Simulation summary

PBEsol gives the band of the O-H stretch of weakly hydrogen-bonded OH bonded to Si (the higher in wavenumber of 2 such; one mode per cell) at the reacting site before the step O-HfI3* + H2S → O-HfI2(SH)* + HI (earlier: HfI4 binds at O-H and loses I as HI) on α-cristobalite SiO2(101) slab bearing 4.9 single silanols (≡Si-OH) per square nanometer of surface (1.6 nm² cell) (remark: such values missed their lab check in r2SCAN+rVV10) a harmonic wavenumber of 3620 cm-1.